Calculated properties

According to r2SCAN meta-GGA, Mn at the Σ5 (310)[001] symmetric tilt grain boundary in bcc Mo (most stable interstitial site, one solute atom per 0.78 nm²) (remark: this method missed its lab check) has an E_seg relative to a substitutional site in bulk Mo (negative if bound) of 0.83 eV. According to r2SCAN meta-GGA, Ru at the Mo(001)/TiN(001) coincidence interface (1 solute per 0.79 nm², 8:9 surface unit cell match, twist angle 45°, TiN strain -0.7% and -0.7%) (remark: not checked against measurements; an idealized interface, with no sites tried inside the TiN) has an impurity segregation energy from substitutional solution in bulk molybdenum, energetically most favourable site (negative if bound) of -2.03 eV.